## HfAsS (Immm, #71)
DFT-r2SCAN results
Hf 5d partial density of states at the Fermi level per eV per Hf atom: 0.29
As 4s partial density of states at the Fermi level per eV per As atom: 0.006
As 4p partial density of states at the Fermi level per eV per As atom: 0.14
S 3p partial density of states at the Fermi level per eV per S atom: 0.047